* TiN(100) with Ga in place of one Ti atom 2.2 Å below the surface: rev-vdW-DF2 vertical offset of Ga above the highest atoms of the clean substrate -2.16 angstrom, shift of Ga from its lattice site 0.04 angstrom, r(Ga–nearest N) 2.09 angstrom, Bader net atomic charge Q(Ga) 1.59 e, largest host-lattice atomic displacement u$_{max}$ 0.04 angstrom